First-principles data

interstitial F in the subsurface of Co/Si-terminated CoSi(100), weakest-bound of 4 F_ads per cell (5.1 nm⁻²) taken to its lowest-energy F_sub site ≤ 2.15 Å deep, the rest remaining F_ads by RPBE on rescaled rev-vdW-DF2 geometries (remark: the same calculation in rev-vdW-DF2 missed its lab check on pure metals) -> energy relative to adsorbed F 4.85 eV
interstitial F in the subsurface of Co/Si-terminated CoSi2(110), weakest-bound of 4 F_ads per cell (4.9 nm⁻²) taken to its lowest-energy F_sub site ≤ 2.15 Å deep, the rest remaining F_ads by rev-vdW-DF2 (remark: this method missed its lab check on pure metals; metastable, as a structure with a displaced host atom lies over 1 eV lower) -> energy relative to adsorbed F 3.55 eV
interstitial F in the subsurface region of the Si-terminated C49 TiSi2(021) surface, axes a < c < b, the most weakly bound atom of an adsorbed layer of 9.8 F atoms/nm² (8 per cell), with the others left on the surface, most stable site up to 2.37 Å deep by r2SCAN+rVV10 on rescaled rev-vdW-DF2 geometries (remark: the same calculation in rev-vdW-DF2 missed its lab check on pure metals; the real surface would probably be partly covered by its own adatoms; a host atom moved far off its site; metastable, as a structure with a displaced host atom lies lower) -> energy relative to adsorbed F 3.58 eV
subsurface interstitial F under the Ru/Si-terminated CsCl-type RuSi(110) surface, the most weakly bound atom of an adsorbed layer of 9.6 F atoms/nm² (7 per cell), with the others left on the surface, most stable site 2.15 to 4.3 Å deep by r2SCAN+rVV10 on rescaled rev-vdW-DF2 geometries (remark: the same calculation in rev-vdW-DF2 missed its lab check on pure metals; reference state: metastable, as a structure with another adatom moved lies lower) -> energy relative to adsorbed F 3.91 eV
subsurface interstitial F under the Cu(100) surface, the most weakly bound atom of an adsorbed layer of 5.1 F atoms/nm² (3 per cell), with the others left on the surface, most stable site 2.15 to 4.3 Å deep by rev-vdW-DF2 (remark: this method missed its lab check on pure metals; metastable, as a structure with another adatom moved lies lower) -> energy relative to adsorbed F 2.88 eV